{"compound": "otherwise H-terminated Si(001)-2×1", "system": "band of the antisymmetric deformation of SiH3 bonded to Si (mixed with the antisymmetric deformation of SiH3 bonded to Ge; 2 modes per cell) at the reacting site after the step Si2H6(g) → SiH3* + SiH3* (at neighbouring atoms of two dimers in one row (bare Si and bare Ge)), cell area 2.4 nm²", "method": "r²SCAN+rVV10", "remark": "the product may have lower forms", "intensity-weighted centroid of the harmonic frequencies [cm-1]": 940, "harmonic band position after H → D exchange [cm-1]": 673}